Formula, Symmetry, Case, Method, Density of states N(E) averaged over approximately EF ± 0.4 eV [states/eV per atom]
zirconium titanium nitride (ZrTi6N7), R-3m, "F atom occupying a N lattice site (F_N) (site 1 of 4), x_F = 14.3%", DFT-PBEsol, 0.482
In2PSb, P-1, "Ge atom occupying a P lattice site (Ge_P) (6-fold site), 1/9 substitution", DFT (LDA), 0.340
CoCuAl2, Fm-3m, "Zn substituting for Cu, 1 in 8", WC, 0.511
MgZr2Al, I4/mmm, -, v2-sregTM, 0.861